formula	space group	case	functional	remark	result
In₂BiSe₄	No. 126	As_Se center, defect formation energy minimized over growth conditions	r2SCAN+rVV10 with HSE06 band edges	-	formation energy with Fermi level in mid gap 0.55 eV
InMg₂AgS₄	No. 121	V_Ag center	r2SCAN with HSE06 band edges	further charges may be stable	zero phonon line (electron capture at charge 0) 2.26 eV; relaxation energy (electron capture at charge 0) 0.54 eV; mean phonon energy (electron capture at charge 0) 26 meV; lower bound on the Huang Rhys factor (electron capture at charge 0) 20.4; classical barrier to nonradiative capture (electron capture at charge 0) 1.36 eV; emission peak if radiative (electron capture at charge 0) 1.72 eV
beta-germanium disulfide	-	Sᵢ center	r2SCAN+rVV10 with HSE06 band edges	-	unpaired electrons (charge +2) 0.00; unpaired electrons (charge +1) 1; unpaired electrons (charge 0) 0.00; unpaired electrons (charge -2) 0.00
(101) tetragonal spinel copper chromite surface	-	terminated by Cr over Cu, from the bulk band edges	HSE06	-	electron affinity 1.10 eV